{"formula": "penetration of atomic fluorine into the aluminum-terminated (100) surface of RuAl", "case": "F coverage 9.8 nm⁻² (7 per cell), least strongly bound atom, lowest-energy adsorption site → lowest-energy subsurface site (depth ≤ 2.15 Å), others stay on the surface", "xc": "r²SCAN+rVV10 + harmonic transition-state theory on rescaled rev-vdW-DF2 geometries and vibrations", "remark": "not checked against measurements; rough, as the saddle is mainly a motion of other atoms; the saddle leads to a state with another adatom moved", "log10 of the rate constant in s⁻¹ (200 °C)": -14.9, "log10 of the rate constant in s⁻¹ (300 °C)": -10.1, "log10 of the rate constant in s⁻¹ (400 °C)": -6.8}
{"formula": "amorphous In-Ga-Zn-O (In:Ga:Zn = 1:3:6)", "case": "Zn atom (bonded to 4 O; 2.97 Å from the defect) at interstitial H (charge +1; as a hydroxyl; nearest metals Zn at 2.4 Å, Zn at 2.4 Å, Zn at 2.5 Å, Ga at 2.6 Å and Zn at 2.6 Å)", "xc": "HSE06 on r²SCAN geometries", "remark": "such values missed their lab check; a learned potential made the glass", "quadrupole coupling C_Q of ⁶⁷Zn [MHz]": -14.9}
{"formula": "the reaction Al(CH3)2Cl* → Al(CH3)Cl* + CH3* on Al-terminated θ-CuAl2(001) precovered with 8.2 Cl per nm²", "case": "1.46 nm² cell", "xc": "harmonic transition-state theory on rev-vdW-DF2", "remark": "this method missed its lab check on clean surfaces' barriers; the surface itself rearranges; the layer rearranges into a higher form than its reference, and a lower one may exist; only an estimate, as no saddle converged; may be too fast, as any rise to the separated fragments isn't counted", "log10 of the forward rate constant in s⁻¹ (200 °C)": -10.5, "log10 of the forward rate constant in s⁻¹ (300 °C)": -7.0, "log10 of the forward rate constant in s⁻¹ (400 °C)": -4.6, "log10 of the reaction probability per collision from the gas (300 °C, if the layer doesn't block it)": -20.4}
{"formula": "La- and F-doped o-Hf0.5Zr0.5O2 (Pca2₁), La on 12.5% of cation sites and F on 6.25% of anion sites", "case": "at zero stress, single quasirandom Hf14Zr14La4O60F4 supercell without domain walls, tensor axes: 1 long axis, 3 along P (P = 0 in fluorite)", "xc": "PBEsol", "remark": "not checked against measurements", "piezoelectric constant d33 [pm/V]": -2.0, "piezoelectric constant d31 [pm/V]": -3.8, "piezoelectric constant d32 [pm/V]": -1.1, "piezoelectric constant d15 [pm/V]": -2.7, "piezoelectric constant d24 [pm/V]": 8.8, "piezoelectric constant d33,f of a clamped film (along c) [pm/V]": -3.62}
{"formula": "monoclinic HfO2(-111) with hydroxyl coverages of 2.3 OH/nm² (terminal) and 2.3 OH/nm² (bridging)", "case": "reaction O-H* + ZrCl4 → O-ZrCl3* + HCl (first ligand exchange), lateral cell area of 1.31 nm²", "xc": "transition-state theory on rev-vdW-DF2//r²SCAN+rVV10", "remark": "r2SCAN+rVV10 missed its lab check on barriers; a lower path may exist; other bonds change too; the products lie above the transition state", "log10 of the rate constant of crossing the barrier in s⁻¹ (from the adsorbed state, 100 °C)": 0.0, "log10 of the rate constant of crossing the barrier in s⁻¹ (from the adsorbed state, 200 °C)": 2.7, "log10 of the rate constant of crossing the barrier in s⁻¹ (from the adsorbed state, 300 °C)": 4.5, "log10 of the rate constant of crossing the barrier in s⁻¹ (from the adsorbed state, 400 °C)": 5.8}
{"formula": "surface reaction TaF5(a) → TaF4(a) + F(a) on the Al termination of Al3Ta(110) in the presence of 17.2 preadsorbed Al atoms per nm²", "case": "lateral cell area: 1.4 nm²", "xc": "optB88-vdW//rev-vdW-DF2", "remark": "the same calculation in rev-vdW-DF2 missed its lab check on clean surfaces' barriers", "activation barrier from the adsorbed reactant [eV]": 0.23, "energy of the transition state relative to the gas-phase reactant [eV]": -0.78, "energy of the transition state less that on the clean surface, both relative to the gas [eV]": 1.45}
{"formula": "trinickel aluminide", "sg": "Pm-3m, cubic", "case": "V_Ni–N complex", "xc": "r²SCAN+rVV10 on rescaled r²SCAN geometries", "remark": "not checked against measurements; run without spin, though r2SCAN would give the crystal moments", "log10 of the vacancies per host atom needed to trap half of the N (100 °C)": -7.2, "log10 of the vacancies per host atom needed to trap half of the N (400 °C)": -4.4, "log10 of the vacancies per host atom needed to trap half of the N (800 °C)": -3.1}
{"formula": "amorphous In-Ga-Zn-O (In:Ga:Zn = 5:1:6)", "case": "O atom (bonded to 1 In and 3 Zn; 2.74 Å from the defect) at an O vacancy with one H 3.3 Å away (charge -1; as H on metal; the missing O was bonded to 2 In and 2 Zn; the metals nearest to the vacant site are In at 1.6 Å, Zn at 1.8 Å, Zn at 2.0 Å, Zn at 2.3 Å and Zn at 3.6 Å)", "xc": "r2SCAN", "remark": "such values missed their lab check; a learned potential made the glass; it may ionize in a larger cell; metals trap two of the electrons, and in HSE06 such forms are almost never as stable as charge +1", "quadrupole coupling C_Q of ¹⁷O [MHz]": -4.72, "field-gradient asymmetry η": 0.59}
{"formula": "Ag", "sg": "Fm-3m", "case": "Zn on Ag's site next to a vacancy of Ag, in the lowest form on its migration path", "xc": "PBEsol", "remark": "a rival form or path lies close; this method missed its lab check", "lowest principal value of the elastic dipole (positive if it expands the crystal) [eV]": -6.1, "middle principal value of the elastic dipole (positive if it expands the crystal) [eV]": -6.0, "highest principal value of the elastic dipole (positive if it expands the crystal) [eV]": -6.0}
{"formula": "heavily doped InGaZnO4 (R3m) in which 3.1×10²¹ titanium atoms per cm³ replace 25% of the zinc atoms", "case": "Ga/Zn layer-ordered crystal, periodic neutral dopants on C_s sites, pristine r2SCAN cell, no SOC", "xc": "HSE06 on r²SCAN geometries", "remark": "this method missed its lab check; another form is close in energy, and other methods may prefer it", "optical effective mass of the electrons [m_e]": 0.614, "unscreened plasma energy [eV]": 2.62}
{"formula": "amorphous In-Ga-Zn-O (In:Ga:Zn = 3:2:1)", "case": "O atom (bonded to 1 In and 2 Ga; 3.91 Å from the defect) at an O vacancy (charge +2; the missing O was bonded to 2 In, 1 Ga and 1 Zn; nearest metals Ga at 2.0 Å, In at 2.1 Å, Zn at 2.2 Å, In at 2.2 Å and In at 3.4 Å)", "xc": "r2SCAN", "remark": "not checked against measurements; a learned potential made the glass; without the cell's charged background, about 0.2 eV higher per unit of positive charge; with the core hole its sign may differ", "initial-state O 1s binding-energy shift (relative to its element's mean in the defect-free film) [eV]": -0.15, "initial-state O 1s binding-energy shift (relative to the same atom without the defect) [eV]": 0.03}
{"formula": "bare Cu(111) surface", "case": "P atom (bonded to O and 3 Cl) of intact adsorbed POCl3, surface coverage 1.14 nm⁻²", "xc": "RPBE ΔSCF on r²SCAN+rVV10 geometries", "remark": "not checked against measurements; at best metastable, as a reacted form is lower", "core-level P 2p3/2 binding-energy shift (relative to P bonded to O and 3 Cl in gaseous POCl3, after adding the adsorbate-free surface's work function) [eV]": -2.68}
{"formula": "aqueous-phase Si–N bond scission in the SiCN cluster model Si(CH3)3-NHSiH3 by HF in the presence of H3PO4", "case": "adduct-free direct pathway, 1 M etchant as a preformed complex, 3 added explicit waters", "xc": "PBE0-D3(BJ)/SMD//B3LYP-D4", "remark": "this method missed its lab check; the change with temperature is unreliable; a lower path may exist; ωB97M-V's Si-N barriers are far below those from measured etch rates", "log10 of the Eyring rate per bond in s⁻¹ (80 °C, 1 mol/L of preassociated etchant)": 5.9, "log10 of the Eyring rate per bond in s⁻¹ (160 °C, 1 mol/L of preassociated etchant)": 5.3}
{"formula": "wurtzite GaN", "sg": "P63mc", "case": "Fe on Ga's site next to Si on Ga's site, charge +1, spin 5/2, about C1 symmetry, nucleus: Ga with 4 N at 1.95 Å, 3.2 Å from the atom with the most spin", "xc": "DD-PBE0 on HSE06 geometries", "remark": "the isotropic part lacks core polarization", "isotropic ⁶⁹Ga hyperfine coupling a [MHz]": 7.38, "axial ⁶⁹Ga hyperfine coupling b (A∥ = a + 2b) [MHz]": 1.10}
{"formula": "one Al atom on defect-free freestanding single-layer 1T-ZrS2", "xc": "RPBE on r²SCAN+rVV10 geometries", "remark": "the same calculation in r2SCAN+rVV10 missed its lab check", "binding energy (at its deepest site, against the free atom, positive if bound) [eV]": 2.27}
{"formula": "pristine TiN(100)", "case": "Sn atom (bonded to 4 Cl) of intact adsorbed SnCl4, surface coverage 0.86 nm⁻²", "xc": "RPBE ΔSCF on r²SCAN+rVV10 geometries", "remark": "its lab check passed, but had no case like this; its calibration, in a metal, may not carry over", "core-level Sn 3d5/2 binding energy (from the Fermi level, calibrated to one measured line) [eV]": 486.80}